Task: estimate the r2SCAN meta-GGA result for tetragonal Ca4V3RuO12 [I4/mmm, #139].
Answer: largest spin moment on one atom 0.710 μB

Q: What does LAK give for In2PAs [P-4m2] (+3% uniaxial strain along [100], other dimensions held)?
A: The computed band gap is 0.6 eV.